r²SCAN predicts that a Ga atom (bonded to 4 O; 3.25 Å from the defect) at interstitial H (charge -1; as H on metal; nearest metals In at 1.8 Å, In at 2.3 Å, Ga at 3.2 Å, Zn at 3.5 Å and Ga at 3.5 Å) in low-density a-InGaZnO4 (ρ = 5.53 g/cm³) (remark: such values missed their lab check; a learned potential made the glass; usually not the lowest form at this charge) has a NQCC C_Q for Ga-71 of -12.3 MHz and an EFG tensor asymmetry of 0.52.
HSE06 on r²SCAN geometries predicts that a Ga atom (bonded to 4 O; 3.96 Å from the defect) at interstitial H (charge -1; as a hydroxyl; nearest metals Ga at 2.3 Å, Zn at 2.6 Å, Ga at 2.7 Å, Zn at 2.9 Å and Zn at 3.3 Å) in amorphous In-Ga-Zn oxide (In:Ga:Zn = 1:3:2) (remark: such values missed their lab check; a learned potential made the glass; metals trap two of the electrons, and in HSE06 such forms are almost never as stable as charge +1) has a NQCC C_Q for Ga-71 of 18.2 MHz.